First-principles data

When CoPt5Cu4 (space group No. 123) is calculated with PET-OMat-S (machine-learned potential), the elastic constant C44 is 85.83 GPa, the Poisson's ratio (Hill average) is 0.338, the longitudinal speed of sound in a polycrystal is 4.218 km/s, the transverse speed of sound in a polycrystal is 2.088 km/s and the elastic Debye temperature is 291.2 K.

We ran SevenNet-0 (machine-learned potential) on ordered Hf0.2Ti0.8N (space group No. 139) and found that its elastic constant C44 is 82.73 GPa, its Poisson's ratio (Hill average) is 0.310, its longitudinal speed of sound in a polycrystal is 8.059 km/s, its transverse speed of sound in a polycrystal is 4.230 km/s and its elastic Debye temperature is 651.2 K.

When Mg2ScAu2Ga2 (space group No. 166) is calculated with PET-OMat-S (machine-learned potential), the elastic constant C44 is 35.55 GPa, the Poisson's ratio (Hill average) is 0.289, the longitudinal speed of sound in a polycrystal is 4.053 km/s, the transverse speed of sound in a polycrystal is 2.208 km/s and the elastic Debye temperature is 274.6 K.

When niobium monoselenide (NbSe) (space group No. 63) is calculated with MACE-MPA-0 (machine-learned potential), the elastic constant C44 is 128.0 GPa, the Poisson's ratio (Hill average) is 0.280, the longitudinal speed of sound in a polycrystal is 5.852 km/s, the transverse speed of sound in a polycrystal is 3.234 km/s and the elastic Debye temperature is 412.7 K.